| crystal | symmetry | case | experimental value | functional | result |
|---|---|---|---|---|---|
| ScGaIn2O6 | P-6m2 | 1 + 1 superlattice | - | SevenNet-l3i5+D3(BJ) (machine-learned potential) | bulk elastic modulus 158 GPa |
| wurtzite aluminum arsenide | - | - | AlAs (F-43m): electron mass 0.34 m_e (300 K, density-of-states, per valley) | GGA-PBEsol | electron effective mass m* 0.30 m_0 |
| Al4Cu2NbTi | No. 115 | - | - | WC | density of states within about 0.4 eV of the Fermi energy 0.766 states/eV per atom |
| RhPd | No. 164 | (3,3) superlattice | - | GGA-PBEsol | density 12.42 g/cm³; mean nearest-neighbor separation 2.673 Å; a-axis length 2.704 Å; cell length c 13.26 Å; average nearest-neighbor distance around Pd (CN = 12) 2.725 Å; average nearest-neighbor distance around Rh (CN = 12) 2.686 Å |
| 4H-silver | - | - | - | revPBE | density of states within about 0.4 eV of the Fermi energy 0.278 states/eV per atom |
| Cd4SSeTe2 | No. 6 | - | - | GGA-PBE | average nearest-neighbor distance around Cd (CN = 6) 3.241 Å |
| scandium tantalate | No. 65 | - | - | SevenNet-l3i5+D3(BJ) (machine-learned potential) | bulk elastic modulus 203 GPa |
| WSeTe | - | nanosheet, parallel-stacked bilayer with Se in the hollow position | - | rVV10 | bilayer E_bind per unit area 0.431 J/m2 |
| tungsten diselenide | - | nanosheet | - | DFT-LDA | E_f -0.56 eV atom⁻¹ |
| Ca2Cs2Br3Cl3 | No. 187 | (1,1) superlattice | - | PET-OMAD-S+D3(BJ) (machine-learned potential) | largest normal-mode wavenumber at the simulation cell's Brillouin-zone center 319.6 cm⁻¹ |
| Cd3HgSe2Te2 | P3m1 | - | - | Stillinger-Weber (force field) | Voigt–Reuss–Hill shear modulus 22.25 GPa; Hill-averaged Young's modulus 57.69 GPa; C11 77.69 GPa; C12 32.77 GPa; C13 30.13 GPa; C33 83.42 GPa |
| Hg2Zn2Se2TeS | P3m1 | 1 + 1 superlattice | - | GGA-PBEsol | Voigt–Reuss–Hill shear modulus 18.06 GPa; Hill-averaged Young's modulus 48.76 GPa; C11 75.36 GPa; C12 42.54 GPa; C13 37.78 GPa; C33 102.2 GPa |
| Ba2TaSnO6 | P4/mmm | - | - | r²SCAN | E_f -2.83 eV atom⁻¹ |
| Cd2AsH | No. 123 | - | - | MACE-MPA-0 (machine-learned potential) | E_f 0.14 eV atom⁻¹ |
| GdC | No. 225 | - | - | HSE | maximum atom-resolved spin moment 6.891 Bohr magnetons |
| Zr3CN | No. 160 | - | - | PET-OMat-S (machine-learned potential) | average volume per atom 15.2 Å^3/atom |